Computed values

hexagonal Nb3Sb2S6 (P63/mcm, #193) was studied in r²SCAN, where its electrons per atom (filled shells, Nb 4d) equals 4.2, its electrons per atom (filled shells, Sb 5s) equals 1.9, its band centre from the Fermi level (filled shells, Sb 5s) equals -8.82 eV, its electrons per atom (filled shells, Sb 5p) equals 2.8, its band centre from the Fermi level (filled shells, Sb 5p) equals -2.81 eV and its electrons per atom (filled shells, S 3p) equals 4.4.
Within r²SCAN, Y2ZrGe2 (P4/mbm) is found to have an electrons per atom (filled shells, Ge 4p) of 3.1 and a band centre from the Fermi level (filled shells, Ge 4p) of -2.46 eV.
monoclinic HfZr2Pd4P4 (Pm, #6) was studied in r²SCAN, where its electrons per atom (filled shells, P 3p) equals 3.8 and its band centre from the Fermi level (filled shells, P 3p) equals -4.31 eV.
Y2ScGa2 (P4/mbm) was studied in r²SCAN, where its electrons per atom (filled shells, Y 4d) equals 2.0, its band centre from the Fermi level (filled shells, Y 4d) equals -1.31 eV, its electrons per atom (filled shells, Sc 3d) equals 1.5, its band centre from the Fermi level (filled shells, Sc 3d) equals -0.90 eV, its electrons per atom (filled shells, Ga 4s) equals 1.2 and its band centre from the Fermi level (filled shells, Ga 4s) equals -6.05 eV.